Calculated properties

Calculations on the gas-phase reaction W(NH2)3Cl2 + NH3 → W(NH2)4Cl + HCl with ωB97X-D3(BJ) yield a W-N bond length in the first product (bond formed by the reaction) of 1.95 Å, a Mayer bond order of the new W-N bond in the first product of 1.19, a Hirshfeld partial charge on the W atom of the first product of 0.63 e, a r(H–Cl) for the bond formed in the second product of 1.28 Å and a Mayer bond order (MBO) of the newly formed H–Cl bond in the second product of 0.99.